[r²SCAN+D3(BJ)-ATM] Ag₁₁CuSn₃Sb (space group Pmm2), neutral native Ag interstitial, 32 atoms per supercell, pure elements as reference: defect formation enthalpy ΔH_f = 1.49 eV
[MACE-MPA-0 (machine-learned potential)] NbNi₅ (space group F4̄3m), neutral antisite Ni on the Nb sublattice, 24-atom host supercell, Nb-rich regime: defect formation enthalpy ΔH_f = 2.94 eV
[BEEF-vdW] CaYPt₂ (space group P4/mmm), neutral antisite Pt on the Y sublattice, 32 atoms per supercell, pure elements as reference (remark: doubtful: it includes the strain energy of another functional's geometry): defect formation enthalpy ΔH_f = 2.05 eV
[r²SCAN+D3(BJ)] InSb₂Se₃ (space group P3̄m1), neutral native Sb interstitial, 48 atoms per supercell, pure elements as reference (remark: doubtful): defect formation enthalpy ΔH_f = 2.57 eV
[LDA] ZrNi₄P₂ (space group P4₂/mnm), neutral antisite Ni on the P sublattice, 28 atoms per supercell, pure elements as reference (remark: doubtful: it includes the strain energy of another functional's geometry): defect formation enthalpy ΔH_f = 2.92 eV
[PBEsol] MgScPd₄Sn₂ (space group R3̄m), neutral missing Mg atom, 32 atoms per supercell, pure elements as reference: defect formation enthalpy ΔH_f = 1.99 eV
[PBEsol] PbSn2SSe2 (space group I4/mmm), neutral S vacancy, 30-atom cell, from the pure elements: defect formation enthalpy ΔH_f = 2.18 eV
[PBEsol] SrMgNiGa (space group R3m), neutral antisite Ga on the Ni sublattice, 32 atoms per supercell, pure elements as reference: defect formation enthalpy ΔH_f = -0.24 eV